DFT results

Q: What does optB88-vdW//rev-vdW-DF2 give for MoF5 adsorbed on Mo(111) (remark: the same calculation in rev-vdW-DF2 missed its lab check on binding energies; some starts fell apart, so it may be short-lived)?
A: The ΔG<sub>ads</sub> (harmonic approximation, 200 °C, 10 Pa) is -3.50 eV, the ΔG<sub>ads</sub> (harmonic approximation, 300 °C, 10 Pa) is -3.20 eV and the ΔG<sub>ads</sub> (harmonic approximation, 400 °C, 10 Pa) is -2.90 eV.

Q: What does RPBE//rev-vdW-DF2 give for CO on the silicon-terminated (021) surface of C49-phase TiSi<sub>2</sub> (lattice parameters a < c < b) (remark: the same calculation in rev-vdW-DF2 missed its lab check on binding energies)?
A: The ΔG<sub>ads</sub> (harmonic approximation, 200 °C, 10 Pa) is 0.46 eV, the ΔG<sub>ads</sub> (harmonic approximation, 300 °C, 10 Pa) is 0.69 eV and the ΔG<sub>ads</sub> (harmonic approximation, 400 °C, 10 Pa) is 0.92 eV.

Task: estimate the optB88-vdW//rev-vdW-DF2 result for adsorbed HCl on Al/Co-terminated CoAl(110) (remark: the same calculation in rev-vdW-DF2 missed its lab check on binding energies).
Answer: ΔG<sub>ads</sub> (harmonic approximation, 200 °C, 10 Pa) 0.66 eV, ΔG<sub>ads</sub> (harmonic approximation, 300 °C, 10 Pa) 0.85 eV and ΔG<sub>ads</sub> (harmonic approximation, 400 °C, 10 Pa) 1.04 eV

Q: What does optB88-vdW//rev-vdW-DF2 give for the H<sub>2</sub>/Ru(0001) adsorption system (remark: the same calculation in rev-vdW-DF2 missed its lab check on binding energies)?
A: The ΔG<sub>ads</sub> (harmonic approximation, 200 °C, 10 Pa) is 0.48 eV, the ΔG<sub>ads</sub> (harmonic approximation, 300 °C, 10 Pa) is 0.67 eV and the ΔG<sub>ads</sub> (harmonic approximation, 400 °C, 10 Pa) is 0.86 eV.

Task: estimate the r2SCAN+rVV10//rev-vdW-DF2 result for adsorbed HI on Al/Ir-terminated IrAl(110) (remark: the same calculation in rev-vdW-DF2 missed its lab check on binding energies).
Answer: ΔG<sub>ads</sub> (harmonic approximation, 200 °C, 10 Pa) 0.33 eV, ΔG<sub>ads</sub> (harmonic approximation, 300 °C, 10 Pa) 0.54 eV and ΔG<sub>ads</sub> (harmonic approximation, 400 °C, 10 Pa) 0.76 eV

Task: estimate the optB88-vdW//rev-vdW-DF2 result for MoI3 adsorbed on Mo/Si-terminated tetragonal MoSi2(110) (remark: the same calculation in rev-vdW-DF2 missed its lab check on binding energies).
Answer: ΔG<sub>ads</sub> (harmonic approximation, 200 °C, 10 Pa) -4.16 eV, ΔG<sub>ads</sub> (harmonic approximation, 300 °C, 10 Pa) -3.86 eV and ΔG<sub>ads</sub> (harmonic approximation, 400 °C, 10 Pa) -3.56 eV

Task: estimate the rev-vdW-DF2 result for TaCl4 adsorbed on Al-terminated Al3Ta(110) (remark: this method missed its lab check on binding energies; the program warned about an electronic state).
Answer: ΔG<sub>ads</sub> (harmonic approximation, 200 °C, 10 Pa) -1.89 eV, ΔG<sub>ads</sub> (harmonic approximation, 300 °C, 10 Pa) -1.60 eV and ΔG<sub>ads</sub> (harmonic approximation, 400 °C, 10 Pa) -1.32 eV

Q: What does r2SCAN+rVV10//rev-vdW-DF2 give for Co(iPr-amd)2 adsorbed on Co/Si-terminated CoSi(100) (iPr-amd: N,N'-diisopropylacetamidinate) (remark: the same calculation in rev-vdW-DF2 missed its lab check on binding energies; the energy of spin polarization is rev-vdW-DF2's; close to its periodic image, so may depend on the cell's size; may be bound too weakly, as this method favours another spin; the slab's lower magnetic state isn't used)?
A: The ΔG<sub>ads</sub> (harmonic approximation, 200 °C, 10 Pa) is -2.11 eV, the ΔG<sub>ads</sub> (harmonic approximation, 300 °C, 10 Pa) is -1.73 eV and the ΔG<sub>ads</sub> (harmonic approximation, 400 °C, 10 Pa) is -1.35 eV.